compound & symmetry & system & method & remark & computed energy gap E$_{g}$ of the pristine crystal (no fault) [eV] \\
\hline
ZnS & P63mc & prismatic stacking fault on (11-20), with a shift of 1/2[1-101], repeated every 31 Å & HSE06 on r2SCAN geometries & not checked against measurements & 3.443 \\
InP & P63mc & extrinsic stacking fault on (0001), repeated every 51 Å & r2SCAN & not checked against measurements & 1.100 \\
SiC & P6$_{3}$mc & (3,2) SF on the (0001) plane, 4H polytype, Zhdanov symbol read towards the Si-terminated face, fault-fault separation of 53 Å & TASK on r2SCAN geometries & not checked against measurements & 2.961 \\
indium arsenide InAs & F$\bar{4}$3m & intrinsic stacking fault (ISF) on (111), ε$_{zz}$ = +3% (z ∥ plane normal), enthalpy at the corresponding fixed σ$_{zz}$, repeat distance 51 Å & HSE06 on r2SCAN geometries & not checked against measurements; the cell has little or no gap & 0.115 \\